[GGA-PBEsol] LiBaTeF in P4/nmm, No. 129: directional harmonic mean hole mass ⟨1/m_h*⟩⁻¹ = 0.628 m₀
[TASK] MgHgZnSe3 in P6_3mc, No. 186, at 6 GPa: calculated energy band gap = 1.75 eV
[TPSS] chromium mononitride (CrN) in P6_3mc, No. 186: DOS near E_F (about ±0.4 eV) = 0.623 states/eV per atom
[HSE] Pd5Ag2Cu2Sn3 in Imm2, +2.4% uniaxial strain along [001]: DOS near E_F (about ±0.4 eV) = 0.291 states/eV per atom
[r²SCAN] CsY5S8 in C2/m, No. 12, (001)-plane biaxial strain: -1.2%: average volume per atom = 27.1 Å3/atom
[r²SCAN+D3(BJ)] C4F6 in R-3m, No. 166 (remark: doubtful): average volume per atom = 13.6 Å3/atom
[SCAN] In3AlN2P2 in Pmm2: DOS near E_F (about ±0.2 eV) = 0.064 states/eV per atom
[GGA-PBEsol] Na2VS2F in C2/m, at 16 GPa: unit-cell parameter a = 5.432 Å, b = 3.135 Å, unit-cell parameter c = 8.974 Å, mass density = 3.913 g cm⁻³, average nearest-neighbor distance = 2.240 Å, distance from fluorine to the closest atom in its first coordination shell = 2.178 Å
[LAK] W2B3 in Imm2, No. 44, (100)-plane biaxial strain: -0.5%: DOS near E_F (about ±0.2 eV) = 0.243 states/eV per atom
[r²SCAN] Ta2PdNiSi4 in Pm: DOS near E_F (about ±0.2 eV) = 0.382 states/eV per atom
[PET-OMat-S (machine-learned potential)] Rh4Pt3 in Imm2: average volume per atom = 14.7 Å3/atom
[PET-OMat-S (machine-learned potential)] Fe2VCSn in P4/mmm (remark: not the ground state; without LO-TO splitting): maximum zone-center phonon frequency (no LO-TO splitting) = 614 1/cm